tetragonal HgMgTe2 (P-4m2), neutral lithium interstitial defect (Li(i)), 32-atom supercell, elemental reference states; PET-OMat-S (machine-learned potential); formation energy: -0.9 eV
tetragonal Al3Ga3P4As2 (P-4m2), neutral copper interstitial defect (Cu(i)), 24-atom supercell, elemental reference states; AM05 (remark: doubtful: it includes the strain energy of another functional's geometry); formation energy: 1.7 eV
Pd5Cu2Sb (Fmmm), neutral Pd vacancy (site 1 of 3), 32-atom cell, from the pure elements; r²SCAN; formation energy: 0.8 eV
rhombohedral InCuS2 (R3m), neutral vacancy on the sulfur sublattice (V(S)) (next to 1 Cu and 3 In), 28-atom supercell, elemental reference states; r²SCAN; formation energy: 2.2 eV
PtSeTe (P3m1), neutral Te vacancy (site 4 of 4), 36-atom cell, from the pure elements; rVV10; formation energy: 1.5 eV
orthorhombic Ge2Si3C3 (Amm2), neutral silicon-on-carbon antisite defect (Si(C)) (site 2 of 2), 32-atom supercell, elemental reference states; PET-OMat-S (machine-learned potential); formation energy: 0.5 eV
tetragonal GaFe5Ge2 (I4/mmm), neutral vacancy on the iron sublattice (V(Fe)) (next to 8 Fe), 32-atom supercell, elemental reference states; GAM (remark: doubtful: it includes the strain energy of another functional's geometry); formation energy: 2.7 eV
rhombohedral NbTaTi2C4 (R-3m), neutral titanium-on-tantalum antisite defect (Ti(Ta)), 32-atom supercell, elemental reference states; PET-MAD-S 1.6 (machine-learned potential); formation energy: -0.7 eV